Computed values

With HSE06, we obtain for the cesium aluminum hydride Cs2AlH5 in P4/mmm a computed band gap of 3.15 eV.
With HSE06, we obtain for hexagonal magnesium boron nitride a computed band gap of 2.59 eV.